Computed values

| formula | system | method | remark | average length of the stretching bonds [Å] |
|---|---|---|---|---|
| alpha-cristobalite SiO₂ (101) surface carrying 4.9 × 10¹⁴ single silanols/cm² | band of the C-C stretch of CH bonded to two C and Hf (the lower in wavenumber of 2 such; 2 modes per cell) at the reacting site after the step O-Hf(C5H5)2Cl* + H2O → O-Hf(C5H5)2(OH)* + HCl (earlier: HfCp2Cl2 binds at O-H and loses Cl as HCl), in-plane cell area of 1.6 nm² | rev-vdW-DF2 | the product may have lower forms | 1.421 |